Calculated properties

compound & space group & case & method & remark & result \\
\hline
IGZO (InGaZnO$_{4}$) & P2/m & Ga-site Ag, cation-ordered structure, total magnetic moment 1 μB for q = +1 and 0 μB for q = 0 & r2SCAN & one charge would lose its carrier to a band; depends on the cell's size; such values missed their lab check & effective phonon energy (charge +1, along the +1/0 configuration coordinate) 24 meV; relaxation energy (charge 0, from the geometry of charge +1) 0.29 eV; Huang Rhys factor (charge 0, from the geometry of charge +1) 4.8; effective phonon energy (charge 0, along the +1/0 configuration coordinate) 30 meV; emission width at 0 K (electron capture at charge +1) 0.33 eV \\
monoclinic hafnium oxide & - & Hf-site In, total magnetic moment 1 μB for q = 0 and 0 μB for q = -1 & DD-r2SCAN & the same atoms are lower as another defect; such values missed their lab check & effective phonon energy (charge 0, along the 0/-1 configuration coordinate) 28 meV; relaxation energy (charge -1, from the geometry of charge 0) 1.50 eV; Huang Rhys factor (charge -1, from the geometry of charge 0) 43; effective phonon energy (charge -1, along the 0/-1 configuration coordinate) 31 meV; emission width at 0 K (electron capture at charge 0) 0.60 eV \\